DFT results

Ba2MgPd4Sb3 (space group P-4m2), neutral palladium-on-antimony antisite defect (4-fold site), 30-atom host supercell; DFT-PBEsol; density of states within about 0.4 eV of the Fermi energy: 0.523 states/eV per atom
MoFePt14 (space group P4/mmm), neutral Mo-on-Pt antisite (site 3 of 5), 32-atom cell; DFT-r2SCAN; density of states within about 0.4 eV of the Fermi energy: 0.898 states/eV per atom; spin polarisation in the vicinity of the Fermi level: -0.80 %; highest spin magnetic moment among all atomic sites: 3.604 μB